K3RbCd4Cl12 (Im-3m) was studied in PBE (remark: doubtful: the cell and its end members may not have kept one structure), where its RbCdCl3–KCdCl3 mixing energy (Pm-3m endmembers as reference) equals 0.001 meV per atom.